DFT results

compound  space group  case  measured  theory  remark  result
ordered Nb<sub>2</sub>W<sub>2.5</sub>Mo<sub>0.5</sub>  P4/mmm, No. 123  -  -  PBEsol  -  theoretical E<sub>gap</sub> 0.00 eV
CdH<sub>12</sub>O<sub>9</sub>Te  R3, No. 146  -  -  MACE-MPA-0 (machine-learned potential)  without LO-TO splitting  highest Γ-point phonon frequency 3233 cm-1
CoNiPt<sub>2</sub>  Pmm2, No. 25  -  -  BEEF-vdW  -  N(E) within ~0.4 eV of E<sub>F</sub> 1.223 states/eV per atom; spin polarization ratio near the Fermi energy -47.79 %; largest local spin magnetic moment μ<sub>spin</sub> 1.911 μ_B
C<sub>3</sub>Se<sub>8</sub>  P-1, No. 2  under 1 GPa pressure  -  HSE06+D3(BJ)  -  theoretical lowest direct bandgap 1.994 eV
Co<sub>10</sub>Mn<sub>8</sub>NiPd  I4/mmm, No. 139  biaxial ε<sub>∥</sub> = -2.4%, (001) plane  -  PBEsol  -  strain along the (001) plane normal 3.135 %
Nb2CoAl4  Cm  spins ferromagnetic  -  HSE06  -  theoretical E<sub>gap</sub> 0.00 eV
VRh  P4/mmm  at 12 GPa  -  AM05  -  N(E) within ~0.2 eV of E<sub>F</sub> 1.017 states/eV per atom; avg. Fermi velocity v<sub>F</sub> 4.683 10⁵ m/s
ordered VRhGa<sub>0.5</sub>Al<sub>0.5</sub>  P-6m2, No. 187  -  -  WC  -  N(E) within ~0.2 eV of E<sub>F</sub> 0.587 states/eV per atom
zinc metastannate (ZnSnO<sub>3</sub>)  Amm2, No. 38  -  -  SevenNet-0 (machine-learned potential)  -  lowest q = 0 optical phonon frequency ν<sub>opt</sub> (minus sign if imaginary) 35.89 cm-1
AuIn  P2<sub>1</sub>/m, No. 11  -  AuIn (phase not stated): band gap = 0 eV (a metal, no gap)  r2SCAN  -  theoretical E<sub>gap</sub> 0.00 eV
CaMgAg4Si2S8  Amm2  -  -  HSE06  -  theoretical lowest direct bandgap 2.691 eV
Ta2O5  C2/m  +4.5% shear strain between [001] and [010]  unstrained Ta2O5 (phase not stated): refractive index = 2.28 (at 400 nm)  PBEsol  -  energy at which optical absorption first reaches 10 per micrometre 3.737 eV; reflectivity at 589 nm 13.01 %; refractive index n (λ = 589 nm) 2.128; extinction coefficient k at 589 nm 0.000; refractive index n (λ = 193 nm) 1.917; extinction coefficient k at 193 nm 1.258
ZnInAsSe  R3m  +1.5% biaxial strain in the (0001) plane  -  HSE06  -  V/N 26.5 Å^3/atom
GePb<sub>3</sub>S<sub>2</sub>SeTe  I4mm, No. 107  -  -  PBEsol  -  V/N 27.4 Å^3/atom
PtNi3S6  R-3  R-3 order with 12% unlike pairs  -  HSE06  doubtful: it includes the strain energy of another functional's geometry  ΔE vs. R3 order 10.47 meV atom⁻¹
In<sub>3</sub>Ti<sub>2</sub>  Fdd2, No. 43  -  -  PET-OMat-S (machine-learned potential)  -  lowest q = 0 optical phonon frequency ν<sub>opt</sub> (minus sign if imaginary) 53.16 cm-1